With PBE0-D3(BJ)//ωB97X-D3(BJ), we obtain for the gas-phase dissociative electron attachment e⁻ + LaCl2(OMe) → LaCl2⁻ + OCH3 (remark: not checked against measurements) a thermochemical onset at 0 K of 3.65 eV.